Simulation summary

r2SCAN meta-GGA gives Ca₂Co₃O₈ in C2/m, no. 12 (no spin) a formation energy of -1.79 eV per atom.
r2SCAN meta-GGA predicts that Ti7Al24Sb in P4/mmm has a formation energy of -0.31 eV per atom.
HSE06 hybrid DFT gives Mg2ZnO3 in P-3m1 a formation energy of -2.34 eV per atom.
r2SCAN meta-GGA gives CdAl₄O₇ in C2/c, no. 15 a formation energy of -2.95 eV per atom.
r2SCAN meta-GGA predicts that Sc₃₁InO₃₂(O₂)₁₆ in Cm, no. 8 has a formation energy of -3.09 eV per atom.
r2SCAN+U gives SrCu₂O₃ in Cmmm, no. 65 a formation energy of -1.59 eV per atom.
r2SCAN meta-GGA predicts that ThRh₂Ge₂ in I4/mmm, no. 139 has a formation energy of -0.92 eV per atom.
r2SCAN meta-GGA gives Y₅Sb₄Te in Immm, no. 71 a formation energy of -1.47 eV per atom.
r2SCAN meta-GGA predicts that Mg₂ZnBN₃ in P6₃/mmc, no. 194 has a formation energy of -0.86 eV per atom.
r2SCAN meta-GGA predicts that CaAl₅ in P6/mmm, no. 191 has a formation energy of -0.14 eV per atom.
r2SCAN+rVV10 predicts that hcp Zn in P63/mmc (no spin) has a formation energy of 0.00 eV per atom.
r2SCAN meta-GGA predicts that ordered Nb₃Ga₀.₂₅Al₀.₇₅ in Pmmm, no. 47 has a formation energy of -0.23 eV per atom.
r2SCAN+rVV10 gives Mg2Zn3Se5 in I-4m2 a formation energy of -1.06 eV per atom.
r2SCAN+rVV10 predicts that cubic N₂O₄ has a formation energy of -0.23 eV per atom.
HSE06+D3 predicts that WTe₇S₁₆ in R3̄m, no. 166 has a formation energy of 0.08 eV per atom.
r2SCAN+rVV10 predicts that Y₆UO₁₂ in R3̄, no. 148 has a formation energy of -3.88 eV per atom.
r2SCAN+rVV10 gives Al₂(CN₂)₃ in R3̄c, no. 167 a formation energy of -0.57 eV per atom.
r2SCAN+rVV10 gives Sc2TiPt3 in P4/mmm a formation energy of -1.13 eV per atom.
DFT (PBEsol) predicts that Ga₂Hf₅N₃ in R3̄m, no. 166 has a formation energy of -1.35 eV per atom.
r2SCAN meta-GGA predicts that Ir₃Zn in Imm2, no. 44 has a formation energy of -0.12 eV per atom.
HSEsol gives LiAg₄Zn₇In₄Te₁₆ in I4̄, no. 82 a formation energy of -0.47 eV per atom.
r2SCAN meta-GGA predicts that Co₄RuAl in C2/m, no. 12 has a formation energy of 0.08 eV per atom.
r2SCAN+U+rVV10 predicts that Ti₂WO₆ in P3̄1m, no. 162 has a formation energy of -2.83 eV per atom.
r2SCAN meta-GGA gives Ca₅Co₃Si₄O₁₆ in P1̄, no. 2 a formation energy of -2.82 eV per atom.